Simulation summary

1. Cd3HgTe4 (R3m, no. 160), at 1 GPa: mTASK calculated minimum direct energy gap 1.043 eV; vs observed: Cd0.75Hg0.25Te (alloy, F-43m): optical gap 1.03 eV (film, electrodeposited, annealed at 300 C, optical absorption)